Simulation summary

La4SnSeS2 [P2/m], 119Sn Mössbauer spectrum
functional: r2SCAN+rVV10
isomer shift against CaSnO3 or SnO2 (Sn): 2.02 mm/s
quadrupole splitting (Sn): -0.08 mm/s
field gradient Vzz (Sn): 0.97 ×10²¹ V/m²
field gradient's asymmetry (Sn): 0.49

SrLa5Bi6 [C2/m]
functional: r2SCAN+rVV10
nearest neighbours (La–Bi): 3.27 Å
nearest neighbours (Sr–Bi): 3.38 Å

MnC2O4·2H2O [C2/c, No. 15]
functional: r2SCAN+U+rVV10
electron density of states mass: 2.9 m_e
effective density of conduction states at 300 K: 1.3e+20 per cm³
distance to the next conduction band of its spin: 0.07 eV
hole mass: 18 m_e
hole density of states mass: 13 m_e
effective density of valence states at 300 K: 1.2e+21 per cm³

monoclinic PdSnSe$_4$ [#10]
functional: r2SCAN+rVV10
interband ε2 (3 eV): 10
interband ε2 (5 eV): 6.7

PrCu2Sn2 [P4/nmm]
functional: DFT (r2SCAN)
permittivity at 633 nm (ε1): 1.6
permittivity at 633 nm (ε2): 22

tetragonal SrY$_3$Mg$_4$ [#123]
functional: DFT (r2SCAN)
width of hyperbolic range: 0.00 eV
mean interband ε2 from 800 to 2500 nm: 23

hexagonal LiTb$_5$Sn$_3$ [#193]
functional: DFT (r2SCAN)
remark: 4f levels left out
states at Fermi level with spin-orbit coupling: 0.59 per eV per atom

C26H18N4 [P-1]
functional: r2SCAN+rVV10
elastic constant (C11): 20.2 GPa
elastic constant (C12): 6.8 GPa
elastic constant (C13): 3.3 GPa
elastic constant (C22): 29.5 GPa
elastic constant (C23): 7.5 GPa
elastic constant (C33): 28.0 GPa

orthorhombic YNi$_2$Ga$_5$ [#71]
functional: DFT (r2SCAN)
elastic constant (C11): 185 GPa
elastic constant (C12): 81.0 GPa
elastic constant (C13): 45.0 GPa
elastic constant (C22): 182 GPa
elastic constant (C23): 92.0 GPa
elastic constant (C33): 179 GPa

KHg2AlSe4 [I222]
functional: r2SCAN+rVV10
formation energy: -0.8 eV per atom

LiPbVCl6 [P312]
functional: r2SCAN+U
electrons per atom (filled shells, Pb 6s): 2.0
band centre from the valence band top (filled shells, Pb 6s): -6.31 eV
electrons per atom (filled shells, Pb 6p): 1.2
electrons per atom (filled shells, V 3d): 3.4
band centre from the valence band top (filled shells, V 3d): -1.84 eV
electrons per atom (filled shells, Cl 3p): 5.5

monoclinic LaHoPdSe$_3$ [#11]
functional: r2SCAN shifted to the HSE06 gap
refractive index at long wavelengths: 3.12
electronic permittivity: 9.71
refractive index at 589 nm: 3.50
birefringence at long wavelengths: 0.136
birefringence at 589 nm: 0.498
onset of direct absorption at 1 per μm: 1.18 eV

C17H8Fe2O5 [P-1]
functional: r2SCAN+rVV10
mean Bader charge (Fe): 0.83 e
mean Bader charge (H): 0.09 e
mean Bader charge (C): 0.21 e
mean Bader charge (O): -1.21 e

tetragonal Sr$_2$Rh$_3$CuSb$_4$ [#115]
functional: DFT (r2SCAN)
quadrupole coupling size (Cu): 2.00 MHz
highest NQR line (Cu): 1.00 MHz

orthorhombic LiTlThS$_3$ [#63]
functional: r2SCAN+rVV10
hole mass (along a): 0.54 m_e
hole mass (along b): 0.90 m_e
hole mass (along c): 0.97 m_e

trigonal CsRu(AsO$_4$)$_2$ [#147]
functional: hybrid DFT (HSE06)
calculated band gap: 2.3 eV

Sc3Al5O12 [Ia-3d]
functional: DFT (r2SCAN)
mean electron effective mass: 1.90 electron masses

triclinic C$_{12}$H$_{12}$IN$_3$O [#2]
functional: hybrid DFT (HSE06)
calculated band gap: 3.7 eV

AuSe2O5 [C2/c]
functional: r2SCAN+rVV10
mean Bader basin volume (Au): 20.6 Å³
mean Bader basin volume (Se): 14.3 Å³
mean Bader basin volume (O): 13.9 Å³

monoclinic Sr$_2$CePtO$_6$ [#12]
functional: DFT (r2SCAN)
mean Bader charge (Sr): 1.63 e
mean Bader charge (Ce): 2.27 e
mean Bader charge (Pt): 1.64 e
mean Bader charge (O): -1.19 e

triclinic CuTaO$_3$F [#2]
functional: r2SCAN+U
net magnetic moment: 0.0 μB per atom

tetragonal Ti$_2$MnPt [#123]
functional: DFT (r2SCAN)
width of hyperbolic range: 0.00 eV
mean interband ε2 from 800 to 2500 nm: 42

monoclinic NbVRu$_2$Sb$_2$ [#6]
functional: r2SCAN shifted to the HSE06 gap
refractive index at 589 nm (along b): 7.18
refractive index at 589 nm (at 7° from a): 7.35
refractive index at 589 nm (nearly perpendicular to the ab plane): 7.42

Sc2Mn2GeSiC [Cm]
functional: DFT (r2SCAN)
states at the Fermi level per eV per atom of its element (Sc 3d): 0.46
states at the Fermi level per eV per atom of its element (Mn 3d): 0.82
states at the Fermi level per eV per atom of its element (Ge 4s): 0.016
states at the Fermi level per eV per atom of its element (Ge 4p): 0.21
states at the Fermi level per eV per atom of its element (Si 3p): 0.18
states at the Fermi level per eV per atom of its element (C 2p): 0.073

Ce(OH)2Cl [P21/m]
functional: r2SCAN+U
electron density of states mass: 25 m_e
effective density of conduction states at 300 K: 3.2e+21 per cm³
distance to the next conduction band of its spin: 0.00 eV
distance to the conduction bottom of the other spin: 0.76 eV
hole density of states mass: 21 m_e
effective density of valence states at 300 K: 2.4e+21 per cm³

tetragonal Ca$_2$Pd$_5$Ge$_2$ [#123]
functional: DFT (r2SCAN)
absorption of a small sphere in water (400 to 700 nm): 23 μm²/μm³
absorption of a small sphere in water (700 to 1350 nm): 5.3 μm²/μm³

tetragonal TiRh$_5$Al$_4$ [#123]
functional: DFT (r2SCAN)
resistivity times mean free path along worst axis: 18.6 ×10⁻¹⁶ Ω m²

triclinic Mn$_8$O$_{13}$F$_3$ [#1]
functional: r2SCAN+U
spin polarisation of current: 100 %

rhombohedral trichlorosulfonium hexachloroantimonate (SbSCl$_9$) [#166]
functional: r2SCAN+rVV10
mean Bader charge (Sb): 2.35 e
mean Bader charge (S): 1.00 e
mean Bader charge (Cl): -0.37 e

Sr3Cu2Sc2O5Se2 [I4/mmm]
functional: DFT (r2SCAN)
hole mass (in the ab plane): 0.79 m_e

tetragonal Sr$_2$Cu$_3$AuAl$_4$ [#115]
functional: DFT (r2SCAN)
absorption of a small sphere in water (400 to 700 nm): 30 μm²/μm³
absorption of a small sphere in water (700 to 1350 nm): 4.2 μm²/μm³

monoclinic TiTaO$_4$ [#14]
functional: r2SCAN+U
net magnetic moment: 0.0 μB per atom